Simulation summary

Compound & Space group & Case & Theory & Formation energy [eV] \\
\hline
Li2ClBr & P3m1 & neutral Cl vacancy, 36-atom cell, from the pure elements & GGA-PBEsol & 4.65 \\
Zr2WMoS8 & P3m1 & neutral S vacancy (site 4 of 8), 36-atom cell, from the pure elements & PBE+D3(BJ) & 4.02 \\